SiH3 adsorbed on Rh(111) precovered with 6.0 Cl per nm², 1.01 nm² cell by rev-vdW-DF2 (remark: a bond is so stretched that an adsorbate may be little more than its pieces; an adsorbed state may be short-lived) => shortest interfacial Si–Rh bond, adsorbate Si to surface Rh 2.28 Å, shortest interfacial H–Rh bond, adsorbate H to surface Rh 1.61 Å, d(Si–H) in the adsorbate 1.49 Å